Q: What does r2SCAN+SOC give for orthorhombic YScGe2 in #26?
A: The calculated band gap is 0.00 eV.

Q: What does PBEsol give for the point defect Mg_In in trigonal CoPdAu2In in #156 (1 out of 6)?
A: The density of states within about 0.4 eV of the Fermi level is 0.948 states/eV per atom, the spin polarisation near the Fermi level is 0.75 %, the net spin moment of the cell is 0.140 μB and the largest spin moment on one atom is 1.878 μB.